We ran r²SCAN on Ir5Si3 (Pbam) and found that its calculated band gap Eg is 0.0 eV.